formula	space group	system	theory	remark	result
AcHICl	R3m, No. 160	at T = 300 K	r2SCAN+rVV10	-	κ<sub>L</sub>,a 5.9 W/mK; lattice thermal conductivity along the b axis 5.9 W/mK; LTC along the c-axis 0.93 W/mK
Y<sub>2</sub>SiCl<sub>2</sub>	P-3m1, No. 164	at T = 600 K	r2SCAN+rVV10	-	lattice thermal conductivity 3.7 W/mK; isotopically pure κ<sub>ph</sub> 3.7 W/mK; lattice thermal conductivity of a polycrystal with 100 nm grains 2.9 W/mK; phonon thermal diffusivity 2.3 mm²/s; constant-volume heat capacity 1.56 MJ/(m³ K); heat-capacity-weighted relative anharmonic linewidth (% of phonon frequency) 2.6
In<sub>3</sub>LaS<sub>6</sub>	P2<sub>1</sub>/m, No. 11	at T = 300 K	r2SCAN	-	lattice thermal conductivity 1.3 W/mK; isotopically pure κ<sub>ph</sub> 1.3 W/mK; lattice thermal conductivity of a polycrystal with 100 nm grains 1.1 W/mK; phonon thermal diffusivity 0.76 mm²/s; constant-volume heat capacity 1.70 MJ/(m³ K); heat-capacity-weighted relative anharmonic linewidth (% of phonon frequency) 4.3
Li2CdGeO4	Pmn21	at 600 K	r2SCAN	-	lattice thermal conductivity 3.3 W/mK; isotopically pure κ<sub>ph</sub> 3.3 W/mK; lattice thermal conductivity of a polycrystal with 100 nm grains 2.5 W/mK; phonon thermal diffusivity 0.99 mm²/s; constant-volume heat capacity 3.27 MJ/(m³ K); heat-capacity-weighted relative anharmonic linewidth (% of phonon frequency) 4.5
Sr<sub>2</sub>LiSiO<sub>4</sub>F	P2<sub>1</sub>/m, No. 11	at T = 300 K	r2SCAN	-	κ<sub>L</sub>,a 1.2 W/mK; lattice thermal conductivity along the b axis 1.6 W/mK; LTC along the c-axis 1.4 W/mK
La<sub>2</sub>OS<sub>2</sub>	Cmc2<sub>1</sub>, No. 36	at T = 600 K	r2SCAN	-	κ<sub>L</sub>,a 1.7 W/mK; lattice thermal conductivity along the b axis 0.81 W/mK; LTC along the c-axis 1.1 W/mK
ordered GaSb<sub>0.25</sub>As<sub>0.75</sub>	P-43m, No. 215	at T = 600 K	r2SCAN+rVV10	-	lattice thermal conductivity 13 W/mK; isotopically pure κ<sub>ph</sub> 13 W/mK; lattice thermal conductivity of a polycrystal with 100 nm grains 6.5 W/mK; phonon thermal diffusivity 7.5 mm²/s; constant-volume heat capacity 1.70 MJ/(m³ K); heat-capacity-weighted relative anharmonic linewidth (% of phonon frequency) 1.4
Al2SiO4F2	Pnma	at 600 K	r2SCAN	-	κ<sub>L</sub>,a 12 W/mK; lattice thermal conductivity along the b axis 10 W/mK; LTC along the c-axis 11 W/mK
FeMg<sub>3</sub>Si<sub>2</sub>O<sub>8</sub>	Pmc2<sub>1</sub>, No. 26	at T = 300 K	r2SCAN+U	-	κ<sub>L</sub>,a 8.9 W/mK; lattice thermal conductivity along the b axis 9.2 W/mK; LTC along the c-axis 4.9 W/mK
ScSbS<sub>3</sub>	P2<sub>1</sub>/m, No. 11	at T = 300 K	r2SCAN+rVV10	-	κ<sub>L</sub>,a 5.6 W/mK; lattice thermal conductivity along the b axis 8.8 W/mK; LTC along the c-axis 1.3 W/mK
SnCaS<sub>2</sub>F	P4/nmm, No. 129	at T = 600 K	r2SCAN+rVV10	metallic, and in good metals electrons carry most of the heat; the lattice part leaves out scattering by electrons, so may be too high	κ<sub>L</sub>,a 2.9 W/mK; lattice thermal conductivity along the b axis 2.9 W/mK
VCoGe	F-43m	at 300 K	r2SCAN	-	lattice thermal conductivity 33 W/mK; isotopically pure κ<sub>ph</sub> 35 W/mK; lattice thermal conductivity of a polycrystal with 100 nm grains 18 W/mK; phonon thermal diffusivity 12 mm²/s; constant-volume heat capacity 2.70 MJ/(m³ K); heat-capacity-weighted relative anharmonic linewidth (% of phonon frequency) 0.32
CrVO4-type InPO4	Cmcm	at 600 K	r2SCAN	-	κ<sub>L</sub>,a 6.6 W/mK; lattice thermal conductivity along the b axis 3.8 W/mK; LTC along the c-axis 4.6 W/mK
V<sub>2</sub>FeAg<sub>2</sub>RbO<sub>8</sub>	P-3, No. 147	at T = 300 K	r2SCAN+U	-	κ<sub>L</sub>,a 1.9 W/mK; lattice thermal conductivity along the b axis 1.9 W/mK; LTC along the c-axis 1.2 W/mK
InLa<sub>2</sub>SbO<sub>7</sub>	Imma, No. 74	at T = 600 K	r2SCAN	-	lattice thermal conductivity 2.5 W/mK; isotopically pure κ<sub>ph</sub> 2.5 W/mK; lattice thermal conductivity of a polycrystal with 100 nm grains 2.0 W/mK; phonon thermal diffusivity 0.90 mm²/s; constant-volume heat capacity 2.75 MJ/(m³ K); heat-capacity-weighted relative anharmonic linewidth (% of phonon frequency) 5.3
AlInBaF<sub>6</sub>	P3m1, No. 156	at T = 300 K	r2SCAN	-	lattice thermal conductivity 0.87 W/mK; isotopically pure κ<sub>ph</sub> 0.87 W/mK; lattice thermal conductivity of a polycrystal with 100 nm grains 0.84 W/mK; phonon thermal diffusivity 0.36 mm²/s; constant-volume heat capacity 2.44 MJ/(m³ K); heat-capacity-weighted relative anharmonic linewidth (% of phonon frequency) 7.0
LaAl3(BO3)4	R32	at 600 K	r2SCAN	-	lattice thermal conductivity 4.9 W/mK; isotopically pure κ<sub>ph</sub> 4.9 W/mK; lattice thermal conductivity of a polycrystal with 100 nm grains 4.4 W/mK; phonon thermal diffusivity 1.3 mm²/s; constant-volume heat capacity 3.70 MJ/(m³ K); heat-capacity-weighted relative anharmonic linewidth (% of phonon frequency) 2.4
BaPd(PO4)2	R-3	at 600 K	r2SCAN	-	lattice thermal conductivity 2.5 W/mK; isotopically pure κ<sub>ph</sub> 2.5 W/mK; lattice thermal conductivity of a polycrystal with 100 nm grains 2.1 W/mK; phonon thermal diffusivity 0.89 mm²/s; constant-volume heat capacity 2.86 MJ/(m³ K); heat-capacity-weighted relative anharmonic linewidth (% of phonon frequency) 4.2
SnSeS	P6<sub>3</sub>mc, No. 186	at T = 300 K	r2SCAN+rVV10	-	lattice thermal conductivity 8.0 W/mK; isotopically pure κ<sub>ph</sub> 8.1 W/mK; lattice thermal conductivity of a polycrystal with 100 nm grains 4.9 W/mK; phonon thermal diffusivity 5.1 mm²/s; constant-volume heat capacity 1.58 MJ/(m³ K); heat-capacity-weighted relative anharmonic linewidth (% of phonon frequency) 2.1
SrCaZnSb2	Cmc21	at 600 K	r2SCAN+rVV10	-	κ<sub>L</sub>,a 1.3 W/mK; lattice thermal conductivity along the b axis 0.87 W/mK; LTC along the c-axis 0.70 W/mK
BeSnN2	Pna21	at 600 K	r2SCAN	-	lattice thermal conductivity 8.0 W/mK; isotopically pure κ<sub>ph</sub> 8.3 W/mK; lattice thermal conductivity of a polycrystal with 100 nm grains 5.2 W/mK; phonon thermal diffusivity 2.4 mm²/s; constant-volume heat capacity 3.35 MJ/(m³ K); heat-capacity-weighted relative anharmonic linewidth (% of phonon frequency) 1.5
IrSnS	P2<sub>1</sub>/c, No. 14	at T = 300 K	r2SCAN	-	κ<sub>L</sub>,a 9.4 W/mK; lattice thermal conductivity along the b axis 11 W/mK; LTC along the c-axis 10 W/mK
BaPtAs<sub>2</sub>O<sub>8</sub>	P-3, No. 147	at T = 300 K	r2SCAN	-	lattice thermal conductivity 2.1 W/mK; isotopically pure κ<sub>ph</sub> 2.1 W/mK; lattice thermal conductivity of a polycrystal with 100 nm grains 1.7 W/mK; phonon thermal diffusivity 0.96 mm²/s; constant-volume heat capacity 2.17 MJ/(m³ K); heat-capacity-weighted relative anharmonic linewidth (% of phonon frequency) 3.5
TaMg<sub>2</sub>LaN<sub>4</sub>	Pmn2<sub>1</sub>, No. 31	at T = 600 K	r2SCAN	-	lattice thermal conductivity 4.2 W/mK; isotopically pure κ<sub>ph</sub> 4.2 W/mK; lattice thermal conductivity of a polycrystal with 100 nm grains 2.8 W/mK; phonon thermal diffusivity 1.6 mm²/s; constant-volume heat capacity 2.55 MJ/(m³ K); heat-capacity-weighted relative anharmonic linewidth (% of phonon frequency) 2.6